{"formula": "rhombohedral Bi2InSbS6", "sg": "R3m", "xc": "DFT (LDA)", "formation energy [eV/atom]": -0.51}